{"formula": "ScTiNi", "sg": "P-62m", "case": "Nb_{Sc}, on 1 of 9 sublattice sites", "xc": "SCAN+rVV10", "remark": "doubtful: it includes the strain energy of another functional's geometry", "substitutional energy [eV]": 0.94}
{"formula": "CaInClBr2 (100) surface", "sg": "Cmcm", "case": "8.5 Å thick layer", "xc": "PET-OMAD-S (machine-learned potential)", "γ_surf [J/m^2]": 0.28}
{"formula": "Ca8Rh (111) surface", "sg": "Fm-3m", "case": "12.7 Å thick layer", "xc": "hybrid DFT (HSE06)", "remark": "doubtful: it includes the strain energy of another functional's geometry", "γ_surf [J/m^2]": 0.40}
{"formula": "Cs2PdTe2 (010) surface", "sg": "Immm", "case": "12.3 Å thick layer", "xc": "DFT (LDA)", "E_vac − E_CBM [eV]": 3.44}
{"formula": "Rh4CoNi4", "sg": "I4/mmm", "xc": "PBEsol+DMFT", "maximum long-time d-shell magnetic moment in the paramagnetic phase [Bohr magnetons]": 1.130, "largest instantaneous d-shell magnetic moment [Bohr magnetons]": 1.744, "mass enhancement factor": 1.836}
{"formula": "Y6C2N (010) surface", "sg": "C2/m", "case": "5.3 Å thick layer", "xc": "hybrid DFT (HSE06)", "remark": "doubtful: it includes the strain energy of another functional's geometry", "γ_surf [J/m^2]": 1.48}
{"formula": "Au2Pd3Sn2", "sg": "C2/m", "xc": "hybrid DFT (HSE06)", "average DOS within approximately ±0.4 eV of the Fermi level [states/eV per atom]": 0.284}
{"formula": "wurtzite indium(III) antimonide", "sg": "P63mc", "case": "Te_{In}, 12.5% Te doping", "xc": "DFT (r2SCAN)", "lattice constant a [Å]": 4.589, "lattice parameter c [Å]": 7.800, "average distance from the dopant site to its 4 nearest neighbors [Å]": 3.076, "atomic volume change ΔΩ/Ω0 [%]": 0.769}
{"formula": "Ru2Ta2C3", "sg": "P-1", "xc": "HSEsol", "theoretical band-gap energy [eV]": 0.00}
{"formula": "Ba2YOsO6", "sg": "Fm-3m", "case": "Zr substituting for Y, 1 in 4", "xc": "hybrid DFT (HSE06)", "remark": "not the ground state; doubtful: differences from other cells or methods may come from unequal k-meshes, smearings or other settings", "maximum site-projected spin moment [Bohr magnetons]": 1.892}
{"formula": "La4YIn5", "sg": "P4/mmm", "case": "(101) surface, 11.2 Å film", "xc": "rev-vdW-DF2", "remark": "doubtful: it includes the strain energy of another functional's geometry", "γ_surf [J/m^2]": 1.21}
{"formula": "Hf3ZrSe3Te5", "sg": "P3m1", "case": "Cl_{Te} (site 1 of 5), on 1 of 20 sublattice sites", "xc": "MS0", "average DOS within approximately ±0.4 eV of the Fermi level [states/eV per atom]": 0.259}